DFT results

When Zr2Ti2Au (Cmmm) is calculated with EAM (force field) (remark: doubtful: it relaxed to a cell whose proportions differ from the given one's by over 8%), the volume is 20.1 A^3/atom.

We ran r2SCAN+D3(BJ) on MgSnO2 (Imma) (constrained to the CdSnO2 lattice) and found that its calculated E_gap is 2.13 eV.

When In2GeF4 (I4/mmm) is calculated with r2SCAN+rVV10, the E_form is -1.93 eV atom⁻¹.

When Pd3Cu2AgIn2 (R3m) is calculated with DFT-r2SCAN, the E_form is -0.30 eV atom⁻¹.

When SrAg2GeO4 (I222) is calculated with DFT-r2SCAN, the threshold energy for strong absorption (10 per micrometer) is 3.284 eV, the 589 nm reflectivity is 15.05 %, the real refractive index (589 nm) is 2.257, the imaginary refractive index (589 nm) is 0.139, the real refractive index (193 nm) is 1.730 and the imaginary refractive index (193 nm) is 0.824.

We ran WC on Re3MoO12 (Pmmm) and found that its E_form is -1.80 eV atom⁻¹.

We ran GFN1-xTB (tight binding) on TiPt2S2Se4 (P-3m1) (remark: doubtful: it relaxed to a cell whose proportions differ from the given one's by over 8%) and found that its softest optical mode frequency at q = 0 (negative if unstable) is -47.30 cm^-1.

We ran WC on CoPTe (P213) and found that its volume is 16.1 A^3/atom.